Calculated properties

Task: estimate the py-sc-fermi, on r2SCAN's energies with HSE06's band edges result for monoclinic Na2ZnGeO4 in No. 7.
Answer: log10 of the dissolved n-type dopant concentration (atoms/cm³) 15.3